Computed values

Ba4ZrRu3O12 [R-3m] / r²SCAN / Ba RMS displacement per axis at 0 K 0.038 Å / Zr RMS displacement per axis at 0 K 0.032 Å / Ru RMS displacement per axis at 0 K 0.030 Å / O RMS displacement per axis at 0 K 0.059 Å
Cs2Li2GeO4 [P-1] / r²SCAN / Cs RMS displacement per axis at 0 K 0.047 Å / Li RMS displacement per axis at 0 K 0.081 Å / Ge RMS displacement per axis at 0 K 0.039 Å / O RMS displacement per axis at 0 K 0.065 Å
TiFeIrAl [F-43m, cubic] / r²SCAN / Ti RMS displacement per axis at 0 K 0.037 Å / Fe RMS displacement per axis at 0 K 0.037 Å / Ir RMS displacement per axis at 0 K 0.025 Å / Al RMS displacement per axis at 0 K 0.045 Å
TaRhGe [F-43m, cubic] / r²SCAN / Ta RMS displacement per axis at 0 K 0.027 Å / Rh RMS displacement per axis at 0 K 0.031 Å / Ge RMS displacement per axis at 0 K 0.037 Å